DFT results

According to r²SCAN + one-dimensional multiphonon theory with HSE06 coupling, Ta on Al's site in α-Al2O3 (space group R-3c) (net spin 1 μB at charge +1 and 2 μB at charge 0) (remark: from an extrapolated curve; other routes probably dominate; depends on where the coupling is taken; such values missed their lab check badly, and real capture can be far faster) has a direct NMP electron capture cross section, 300 K, charge state +1 of 5.8e-17 cm².
At the r²SCAN + one-dimensional multiphonon theory with HSE06 coupling level, a Ru-on-Si substitution (Ru_Si) in 4H-SiC (on the hexagonal site of Si, net spin 1 μB at charge +1 and 0 μB at charge 0) (remark: such values missed their lab check badly, and real capture can be far faster) shows a direct MPE hole capture cross section at 300 K (initial charge 0) of 4.5e-18 cm².
According to HSE06 + one-dimensional multiphonon theory, interstitial O in wurtzite AlN (space group P63mc) (net spin 1 μB at charge -1 and 0 μB at charge -2, in a metastable form at charge -2) (remark: one charge is never the lowest (negative U); one vibration describes it poorly; depends on where the coupling is taken; such values missed their lab check badly, and real capture can be far faster) has a direct NMP electron capture cross section, 300 K, charge state -1 of 3.4e-18 cm², a direct NMP electron capture cross section, 150 K, charge state -1 of 5.1e-19 cm², a direct NMP electron capture cross section, 450 K, charge state -1 of 9.6e-18 cm², a direct multiphonon electron capture coefficient at 300 K for the defect in charge state -1 of 7.2e-11 cm³/s and an activation energy of the electron capture cross-section near 300 K, charge state -1 of 0.07 eV.
According to DD-r²SCAN + one-dimensional multiphonon theory with HSE06 coupling, an Os-on-Ga substitution (Os_Ga) in zinc-blende GaAs (net spin 0 μB at charge +1 and 1 μB at charge 0) (remark: other routes probably dominate; such values missed their lab check badly, and real capture can be far faster) has a direct MPE hole capture cross section at 300 K (initial charge 0) of 6e-23 cm².
At the HISS + one-dimensional multiphonon theory with HSE06 coupling level, a S–vacancy defect pair (S_N–V_N) in wurtzite GaN (net spin 1 μB at charge +1 and 0 μB at charge 0) (remark: such values missed their lab check badly, and real capture can be far faster) shows a direct NMP electron capture cross section, 300 K, charge state +1 of 8.8e-15 cm².
At the HISS + one-dimensional multiphonon theory with HSE06 coupling level, a C–C defect pair (C_Si–C_Si) in beta-Si3N4 (space group P63/m, #176) (net spin 0 μB at charge 0 and 1 μB at charge -1, in a metastable form at charge -1) (remark: one charge is never the lowest (negative U); the pair isn't bound at some charges; other routes probably dominate; such values missed their lab check badly, and real capture can be far faster) shows a direct MPE hole capture cross section at 300 K (initial charge -1) of 2.3e-24 cm².
According to DD-r²SCAN + one-dimensional multiphonon theory with HSE06 coupling, N on O's site next to a vacancy of O in β-Ga2O3 (space group C2/m) (on the O site with 3 Ga neighbours at a mean 1.91 Å and the O site with 4 Ga neighbours at a mean 2.01 Å, net spin 1 μB at charge 0 and 0 μB at charge -1, in a metastable form at charge -1) (remark: one charge is never the lowest (negative U); near or past the s-wave limit, so it only shows fast capture; such values missed their lab check badly, and real capture can be far faster) has a direct NMP electron capture cross section, 300 K, charge state 0 of 2.6e-13 cm².